Computed values

1. a-SiO2 (4.1 Si-CH3/nm²), B atom (in BCl2; bonded to 2 Cl, and to C of the surface) of reacted BCl3 (split into CH3BCl2 (with CH3 from the slab, with no bond to the surface) and Cl (on Si)), coverage 0.69 per nm²: r2SCAN on r2SCAN+rVV10 geometries (remark: one small patch, and a learned potential made the glass; other products may be lower) Bader charge of B (ground state) 2.02 e, Bader charge of B (with the core hole, counting its charge) 0.46 e, adsorbate's gain of Bader electrons with the core hole (which overstates the charge transfer) 1.05
2. amorphous InGaZnO4, Zn atom (bonded to 5 O at 1.93 to 2.38 Å), defect-free, quenched sample 7: r2SCAN meta-GGA (remark: such values missed their lab check; a learned potential made the glass) quadrupole coupling C_Q of ⁶⁷Zn 21.5 MHz, field-gradient asymmetry η 0.55
3. the reaction MoCl4* + B* → MoCl3* + BCl* on Mo(111): r2SCAN+rVV10//rev-vdW-DF2 (remark: this method puts whole depositions too far uphill) reaction energy (each species adsorbed separately) -1.34 eV
4. bare monoclinic HfO2(-111), one impact of a neutral 5 eV F atom, incident along the normal, on a line that passes 0.80 Å from O 1.2 Å below the top and 1.59 Å from Hf 1.2 Å below the top, slab at 0 K, depths below the host's highest atom, negative above it: r2SCAN molecular dynamics (remark: one trajectory, not a mean) depth of the projectile (at 1.2 fs) -2.46 Å, depth of the projectile (at 9.8 fs) -1.83 Å, depth of the projectile (at 18.2 fs) -1.20 Å, depth of the projectile (at 26.6 fs) -0.57 Å, depth of the projectile (at 35.6 fs) 0.05 Å, depth of the projectile (at 41.1 fs) 0.27 Å
5. SiH3* dissociation to SiH2* + H* at the (10-11) surface of ruthenium: optB88-vdW//rev-vdW-DF2 (remark: the same calculation in rev-vdW-DF2 missed its lab check) activation barrier from the adsorbed reactant 0.06 eV